Q: What does rev-vdW-DF2 give for the band of the O-H stretch of hydrogen-bonded OH bonded to Si (the lower in wavenumber of 2 such; one mode per cell) at the reacting site before the step O-H* + SiMe3(NMe2) → O-SiMe2(NMe2)* + CH4 on a-SiO<sub>2</sub> terminated by OH at an areal density of 4.1 nm⁻² (1.5 nm² cell) (remark: one small patch, and a learned potential made the glass)?
A: The mean length of the stretching bonds is 0.992 Å.